Simulation summary

CCSD(T)//ωB97X-D3(BJ) predicts that the unimolecular decomposition of WClBr4(g) to WBr4(g) and Cl(g) (remark: not checked against measurements; some of this molecule's thresholds have a large triples correction) has a bond dissociation energy at 0 K of 2.63 eV.
r²SCAN-D4//ωB97X-D3(BJ) predicts that the gas-phase dissociation W(CO)4(PMe3) → W(CO)3(PMe3) + CO (remark: not checked against measurements) has a bond dissociation energy at 0 K of 2.17 eV.
CCSD(T)//ωB97X-D3(BJ) predicts that the loss of NiPr2 from TeH(NiPr2) to give TeH in the gas phase (remark: not checked against measurements) has a bond dissociation energy at 0 K of 1.63 eV.
B2GP-PLYP-D3(BJ)//ωB97X-D3(BJ) gives the gas-phase dissociation Pt(CO)2(NMe3) → Pt(CO)(NMe3) + CO (remark: not checked against measurements) a bond dissociation energy at 0 K of 0.67 eV.
PBE0-D3(BJ)//ωB97X-D3(BJ) predicts that the gas-phase dissociation Sn(MeCp)2 → Sn(MeCp) + MeCp (remark: not checked against measurements) has a bond dissociation energy at 0 K of 2.63 eV.
ωB97M-V//ωB97X-D3(BJ) gives the gas-phase dissociation Fe(C2Me2)(CO)4 → Fe(C2Me2)(CO)3 + CO (C2Me2: 2-butyne) (remark: not checked against measurements) a bond dissociation energy at 0 K of 0.62 eV.
PBE0-D3(BJ)//ωB97X-D3(BJ) gives the gas-phase dissociation Hf(NMe2)3(SMe) → Hf(NMe2)3 + SMe (remark: not checked against measurements) a bond dissociation energy at 0 K of 4.02 eV.
r²SCAN-D4//ωB97X-D3(BJ) predicts that de-tert-butylation of Sc(tBu)Cl2 to ScCl2 in the gas phase, with release of tBu (remark: not checked against measurements) has a bond dissociation energy at 0 K of 2.53 eV.
CCSD(T)//ωB97X-D3(BJ) predicts that the gas-phase dissociation InMe2Ph → InMe2 + Ph (remark: not checked against measurements) has a bond dissociation energy at 0 K of 3.27 eV.
B2GP-PLYP-D3(BJ)//ωB97X-D3(BJ) gives the gas-phase dissociation LaCp2(SH) → LaCp2 + SH (remark: not checked against measurements) a bond dissociation energy at 0 K of 4.11 eV.